Computed values

We ran HSE on AsBiCs4O5 (Cm) and found that its E_onset (α = 10 μm⁻¹) is 3.764 eV, its R at 589 nm is 9.128 %, its 589 nm refractive index is 1.866, its k at 589 nm is 0.000, its 193 nm refractive index is 1.926 and its k at 193 nm is 0.546.